Formula, Space group, System, Method, Remark, Result
SrPbCl6, R-3m, -, r2SCAN+rVV10, doubtful: it includes the strain energy of another functional's geometry, ΔHf -1.54 eV/atom
C4H12Cl2CoN20, P4nc, at 4 GPa, hybrid DFT (HSE06), without LO-TO splitting, highest phonon wavenumber at q = 0 (without LO–TO splitting) 3635 cm-1